First-principles data

Crystal  Functional  Remark  Adsorption energy relative to the free atom (negative = bound) [eV]
single silver adatom on rhodium (111) subjected to 1.5% in-plane biaxial compression  r2SCAN+rVV10  this method missed its lab check on metal adatoms; the slab's magnetism may be an artefact  -2.854
single cobalt adatom on Cu(100) whose surface layer is a quarter Pd  r2SCAN+rVV10  this method missed its lab check on metal adatoms; the added element's arrangement is assumed  -3.432